Calculations on a C atom (bonded to 3 H and C; one of 3 alike) of intact adsorbed AlEt3 on amorphous SiO2 with 4.1 Si-CH3 per nm² (coverage 0.69 per nm²) with r²SCAN ΔSCF on r²SCAN+rVV10 geometries (remark: not checked against measurements; one small patch, and a learned potential made the glass; at best metastable, as a reacted form is lower) yield a C 1s XPS chemical shift vs. C bonded to 3 H and one C in gaseous triethylaluminium of -1.53 eV, an initial-state part of the C 1s shift (relative to C bonded to 3 H and C in gaseous AlEt3) of -0.72 eV and a final-state (screening) part of the C 1s shift (relative to C bonded to 3 H and C in gaseous AlEt3) of -0.81 eV.
Calculations on a C atom (in C3H10NSi; bonded to 3 H and Si; one of 3 alike) of reacted SiMe3(NHSiMe3) (split into C3H9Si (on O) and C3H10NSi (on Hf)) on bare, unpassivated (1̄11) surface of the monoclinic polymorph of HfO₂ (coverage 0.76 per nm²) with PBEsol ΔSCF on r²SCAN+rVV10 geometries (remark: not checked against measurements; other products may be lower) yield a core-level C 1s binding-energy shift (relative to C bonded to 3 H and Si in gaseous SiMe3(NHSiMe3)) of -0.50 eV.
With r²SCAN ΔSCF on r²SCAN+rVV10 geometries, we obtain for a C atom (bonded to 3 H and Si; one of 3 alike) of intact adsorbed SiMe3F on clean (0001) surface of ruthenium (coverage 0.99 per nm²) (remark: not checked against measurements; at best metastable, as a reacted form is lower) a core-level C 1s binding-energy shift (relative to C bonded to 3 H and Si in gaseous SiMe3F, after adding the adsorbate-free surface's work function) of -0.98 eV, an initial-state part of the C 1s shift (relative to C bonded to 3 H and Si in gaseous SiMe3F, after adding the adsorbate-free surface's work function) of 1.00 eV and a final-state (screening) part of the C 1s shift (relative to C bonded to 3 H and Si in gaseous SiMe3F, after adding the adsorbate-free surface's work function) of -1.98 eV.